* tetragonal Pt2NiFe [P4/mmm, no. 123]: DFT-r2SCAN nearest-neighbour Fe–Pt distance 2.65 Å, nearest-neighbour Ni–Pt distance 2.65 Å
* tetragonal FeY2 [I4/mmm, no. 139]: r2SCAN+rVV10 nearest-neighbour Y–Fe distance 2.96 Å
* InGa [C2/m]: DFT-r2SCAN Ga–Ga nearest-neighbor distance 2.62 Å, nearest-neighbour In–Ga distance 2.86 Å
* orthorhombic MoW2V [Immm, no. 71]: DFT-r2SCAN nearest-neighbour V–W distance 2.70 Å, nearest-neighbour W–Mo distance 2.70 Å
* trigonal SnInPdMg [P3m1, no. 156]: DFT-r2SCAN nearest-neighbour Pd–In distance 2.67 Å, nearest-neighbour Mg–Pd distance 2.69 Å, nearest-neighbour Pd–Sn distance 2.76 Å
* C6H17Cl2N3O5Pt [P-1]: r2SCAN+rVV10 nearest-neighbour N–H distance 1.02 Å, nearest-neighbour H–C distance 1.09 Å, nearest-neighbour C–O distance 1.22 Å, nearest-neighbour N–C distance 1.34 Å, nearest-neighbour Pt–O distance 2.02 Å, nearest-neighbour Pt–Cl distance 2.33 Å
* tetragonal Sn7ZnBa2 [P-4m2, no. 115]: DFT-r2SCAN Sn–Sn nearest-neighbor distance 2.90 Å, nearest-neighbour Zn–Sn distance 2.97 Å, nearest-neighbour Ba–Sn distance 3.70 Å
* cubic Al5AuS8 [F-43m, no. 216]: DFT-r2SCAN nearest-neighbour Al–S distance 2.33 Å, nearest-neighbour Au–S distance 2.39 Å
* SrNi2As2 [P4/nmm]: DFT-r2SCAN nearest-neighbour Ni–As distance 2.39 Å, nearest-neighbour Sr–Ni distance 3.19 Å
* MoPd6Cu [P4/mmm]: DFT-r2SCAN nearest-neighbour Mo–Pd distance 2.71 Å, Pd–Pd nearest-neighbor distance 2.71 Å, nearest-neighbour Pd–Cu distance 2.75 Å
* orthorhombic MoTiGe [Pnma, no. 62]: DFT-r2SCAN nearest-neighbour Mo–Ge distance 2.53 Å, nearest-neighbour Ti–Ge distance 2.64 Å
* hexagonal InZnPt [P-62m, no. 189]: DFT-r2SCAN nearest-neighbour Pt–Zn distance 2.59 Å, nearest-neighbour Pt–In distance 2.77 Å
* tetragonal PdLa5Se4 [I4/mmm, no. 139]: r2SCAN+rVV10 nearest-neighbour La–Se distance 3.02 Å, nearest-neighbour La–Pd distance 3.03 Å
* orthorhombic BiAg5Pd6 [Cmmm, no. 65]: DFT-r2SCAN nearest-neighbour Pd–Ag distance 2.75 Å, nearest-neighbour Pd–Bi distance 2.80 Å
* hexagonal Ga3Ho [P63/mmc, no. 194]: DFT-r2SCAN Ga–Ga nearest-neighbor distance 2.61 Å, nearest-neighbour Ho–Ga distance 2.95 Å
* orthorhombic SnCo2 [Pnma, no. 62]: DFT-r2SCAN Co–Co nearest-neighbor distance 2.49 Å, nearest-neighbour Co–Sn distance 2.54 Å